Computed values

r²SCAN+rVV10 gives rhombohedral lithium iron selenide (LiFeSe₂) (space group No. 160) a density of 4.04 g/cm³ and a cohesive energy of 3.64 eV/atom.

PBE predicts that hexagonal Gd₆BSb₂ (space group No. 189) has a density of 8.24 g/cm³, an energy above competing phases of 51 meV/atom, a cohesive energy of 4.35 eV/atom and a states at Fermi level of 0.75 per eV per atom.

PBE predicts that rhombohedral lanthanum metaborate (LaB₃O₆) (space group No. 146) has a density of 4.97 g/cm³, an energy above competing phases of 45 meV/atom and a cohesive energy of 6.89 eV/atom. When LaB3O6 (C2/c) is measured, the density is 4.219 g/cm³ (single crystal, calculated from X-ray cell).

PBE predicts that famatinite-type Cu₃SbSe₄ has a density of 5.58 g/cm³, an energy above competing phases of -10 meV/atom, a cohesive energy of 3.15 eV/atom and a states at Fermi level of 0.35 per eV per atom. In the lab, it shows a density of 5.82 g/cm³ (permingeatite, calculated from X-ray cell).

r²SCAN+U predicts that monoclinic cobalt chromium fluoride (CoCrF₆) (space group No. 14) has a density of 3.86 g/cm³ and an energy above competing phases of 3 meV/atom.

r²SCAN predicts that BaMgPtSi2 (space group P4/nmm) has a density of 6.36 g/cm³ and a states at Fermi level of 0.373 per eV per atom.

r²SCAN+U gives AgVO3 (space group Pnma) a density of 4.75 g/cm³ and an energy above competing phases of 9 meV/atom. Experiment gives AgVO3 (orthorhombic) a density of 5200 kg/m³.

r²SCAN+rVV10 gives Cs2ThSe3 (space group Cmcm) a density of 4.82 g/cm³ and a cohesive energy of 4.40 eV/atom.

r²SCAN predicts that Lu5Pt3B (space group P63/mcm) has a density of 13.42 g/cm³, an energy above competing phases of 175 meV/atom, a cohesive energy of 5.93 eV/atom and a states at Fermi level of 0.73 per eV per atom.

PBE gives perovskite calcium manganite (space group No. 62) a density of 4.52 g/cm³, an energy above competing phases of 23 meV/atom and a cohesive energy of 5.33 eV/atom.

r²SCAN predicts that orthorhombic Zn₃Sn₂ON₄ (space group No. 36) has a density of 6.36 g/cm³, an energy above competing phases of 36 meV/atom, a cohesive energy of 3.66 eV/atom and a states at Fermi level of 0.02 per eV per atom.

PBE gives cubic Sr-Pd-Tl compound Sr₂PdTl (space group No. 225) a density of 6.66 g/cm³, an energy above competing phases of 133 meV/atom, a cohesive energy of 2.62 eV/atom and a states at Fermi level of 0.83 per eV per atom.

r²SCAN predicts that rhombohedral KBH₃ (space group No. 166) has a density of 1.42 g/cm³, an energy above competing phases of 6 meV/atom and a cohesive energy of 3.23 eV/atom.

r²SCAN predicts that orthorhombic vanadium ruthenium phosphide (VRuP) (space group No. 62) (spin polarization neglected) has a density of 7.85 g/cm³, a cohesive energy of 5.53 eV/atom and a states at Fermi level of 0.37 per eV per atom.

r²SCAN predicts that cubic Mg-Pd-Pt-Cu compound MgPdPtCu (space group No. 216) has a density of 11.35 g/cm³, a cohesive energy of 4.36 eV/atom and a states at Fermi level of 0.19 per eV per atom.

r²SCAN+U predicts that tetragonal CaMn₆SiO₁₂ (space group No. 142) has a density of 4.59 g/cm³ and an energy above competing phases of -12 meV/atom. Experimentally, it has a density of 4.65 g/cm³ (neltnerite, X-ray cell).

r²SCAN predicts that monoclinic strontium iron ruthenium oxide (Sr₂FeRuO₆) (space group No. 12) has a density of 5.77 g/cm³, an energy above competing phases of 47 meV/atom and a cohesive energy of 5.33 eV/atom.

r²SCAN+rVV10 predicts that monoclinic TcO(SeO₃) (space group No. 12) has a density of 5.39 g/cm³, an energy above competing phases of 69 meV/atom and a cohesive energy of 4.64 eV/atom.

r²SCAN+rVV10 predicts that tetragonal yttrium oxyiodide (YOI) (space group No. 129) has a density of 5.44 g/cm³ and a cohesive energy of 5.93 eV/atom.

r²SCAN+U gives monoclinic strontium manganese oxide (SrMnO₂) (space group No. 10) a density of 5.25 g/cm³ and an energy above competing phases of 40 meV/atom.

PBE gives cubic thallium osmium oxide (TlOs₂O₆) (space group No. 227) a density of 8.56 g/cm³, an energy above competing phases of -49 meV/atom, a cohesive energy of 5.18 eV/atom and a states at Fermi level of 0.30 per eV per atom.

r²SCAN gives hexagonal Li-Lu-In compound LiLuIn (space group No. 194) a density of 7.31 g/cm³, a cohesive energy of 3.14 eV/atom and a states at Fermi level of 0.63 per eV per atom.

r²SCAN+rVV10 predicts that tetragonal potassium dichloroargentate (KAgCl₂) (space group No. 141) has a density of 3.56 g/cm³, an energy above competing phases of 29 meV/atom and a cohesive energy of 3.13 eV/atom.

r²SCAN+D4 predicts that tetragonal lithium iridium hydride (LiIrH₈) (space group No. 82) has a density of 3.96 g/cm³ and an energy above competing phases of 64 meV/atom.